First-principles data

MoS₄W in #187 (under uniaxial strain of -3% in the [112̄0] direction, other dimensions fixed) was studied in rev-vdW-DF2, where its softest optical mode frequency at q = 0 (negative if unstable) equals 30.27 1/cm. Within rVV10, Cl in P21/c is found to have a softest optical mode frequency at q = 0 (negative if unstable) of 63.73 1/cm. NiAs-type CrTe in P63/mmc was studied in r2SCAN, where its softest optical mode frequency at q = 0 (negative if unstable) equals 100.4 1/cm. Sc5AlN6 in P2/m was studied in r2SCAN, where its softest optical mode frequency at q = 0 (negative if unstable) equals 171.4 1/cm. Ga₂Te₅ in #87 (strained +3.6% in shear between [001] and [110]) was studied in PBEsol, where its softest optical mode frequency at q = 0 (negative if unstable) equals 60.11 1/cm. A15 Nb₃Rh (under uniaxial strain of +1% in the [110] direction) was studied in r2SCAN, where its softest optical mode frequency at q = 0 (negative if unstable) equals 107.1 1/cm. Within PBEsol, Ni₇Ru in #225 is found to have a softest optical mode frequency at q = 0 (negative if unstable) of 128.7 1/cm. Within PBEsol, BaS₄Sr₃ in #123 is found to have a softest optical mode frequency at q = 0 (negative if unstable) of 52.81 1/cm, a one-third of the trace of the high-frequency dielectric tensor of 4.891, a polarization-averaged long-wavelength refractive index of 2.212 and an extraordinary minus ordinary refractive index of -0.002. Within PBEsol, C₄Mo₃W in #187 is found to have a softest optical mode frequency at q = 0 (negative if unstable) of 192.4 1/cm, a 300 K lattice-scattering resistivity in the basal plane of 8.054 μΩ cm, a phonon contribution to the c-axis resistivity at 300 K of 9.314 μΩ cm, an electron-phonon coupling parameter of 0.169 and an electronic MFP λe (T = 300 K) of 22.93 nm. LiPt₅ in #123 was studied in PBEsol, where its softest optical mode frequency at q = 0 (negative if unstable) equals 45.54 1/cm. Br₃INb₂O₂ in #1 (under uniaxial strain of +3% in the [010] direction, other dimensions fixed) was studied in CHGNet 0.3.0+D3(BJ) (machine-learned potential), where its softest optical mode frequency at q = 0 (negative if unstable) equals 31.07 1/cm. InNi₅ in #189 was studied in SevenNet-0 (machine-learned potential), where its softest optical mode frequency at q = 0 (negative if unstable) equals 124.0 1/cm. Within r2SCAN, S₅SeZn₆ in #157 is found to have a softest optical mode frequency at q = 0 (negative if unstable) of 68.28 1/cm, a mean phonon thermal conductivity κph at a temperature of 300 K of 23.31 W/m-K, a basal-plane (⊥ c) lattice thermal conductivity at T = 300 K of 22.94 W/m-K, a c-axis κ_lat at 300 K of 24.05 W/m-K and a directionally averaged lattice thermal conductivity at 300 K without isotope scattering of 24.91 W/m-K. BaF₄Hg in #123 was studied in BLYP, where its softest optical mode frequency at q = 0 (negative if unstable) equals 75.86 1/cm. Within SevenNet-0 (machine-learned potential), BaSi2 in P6/mmm is found to have a softest optical mode frequency at q = 0 (negative if unstable) of -31.81 1/cm. Within HISS, Cd₂Pb₂S₃Se in #5 is found to have a softest optical mode frequency at q = 0 (negative if unstable) of -59.42 1/cm.